{"formula": "hexagonal GaS", "case": "under -2.25% of biaxial strain in the (0001) plane", "measured": "unstrained GaS (α, hexagonal, P63/mmc): a = 3.59, c = 15.44 Å", "xc": "PBE+D3(BJ)", "a [Å]": 3.506, "c-axis length [Å]": 15.60}
{"formula": "In2Al4NP5", "sg": "No. 1", "case": "neutral phosphorus-on-aluminum antisite (PAl) (site 3 of 4), 24-atom cell", "xc": "r2SCAN", "calculated maximum gap around the Fermi energy [eV]": 0.288, "calculated gap between the highest occupied and lowest unoccupied levels [eV]": 0.000}
{"formula": "antifluorite Mg2Ge (111) surface", "sg": "No. 225", "case": "3.7 Å film", "xc": "WC", "E_vac − E_VBM [eV]": 3.58}
{"formula": "Ti2Nb2CN3", "sg": "No. 139", "case": "substitutional phosphorus impurity at the nitrogen site (PN) (next to 2 Nb and 4 Ti), 1 in 12", "xc": "SevenNet-l3i5 (machine-learned potential)", "ΔE_sub [eV]": 2.03}
{"formula": "Hf4AgCu (100) surface", "sg": "No. 12", "case": "22.7 Å film", "xc": "LDA", "remark": "doubtful: it includes the strain energy of another functional's geometry", "surface energy per unit area [J m-2]": 3.16}
{"formula": "HfTiS2Se2", "sg": "No. 10", "case": "two-dimensional crystal, 1 layer", "xc": "r2SCAN", "remark": "doubtful: it includes the strain energy of another functional's geometry", "formation energy from the elements [eV/atom]": -1.50}
{"formula": "C11b WSi2 (001) surface", "case": "7.8 Å film", "xc": "PBEsol", "surface energy per unit area [J m-2]": 2.75}
{"formula": "Ge5Sn7", "sg": "No. 8", "case": "substitutional arsenic impurity at the tin site (AsSn) (site 2 of 7), 7.14% As", "xc": "PBE", "near-Fermi-level density of states (DOS, window half-width ≈ 0.4 eV) [states/eV per atom]": 0.231}
{"formula": "MgGeN2", "sg": "No. 160", "xc": "PBEsol", "formation energy from the elements [eV/atom]": -0.48}
{"formula": "MgTiCu2", "sg": "No. 123", "xc": "PBE", "formation energy from the elements [eV/atom]": -0.09}
{"formula": "SbI4", "sg": "Imma", "case": "Pb substituting for Sb, 1 in 6", "xc": "PET-MAD-S 1.6 (machine-learned potential)", "remark": "doubtful: it includes the strain energy of another functional's geometry", "ΔE_sub [eV]": -0.72}
{"formula": "Hf3As2", "sg": "C2/m", "xc": "PBEsol", "density [g cm⁻³]": 11.99, "average distance from each atom to its closest neighbor [Å]": 2.679, "a [Å]": 14.13, "b [Å]": 3.594, "c-axis length [Å]": 9.951, "β angle of the conventional unit cell [deg]": 131.3}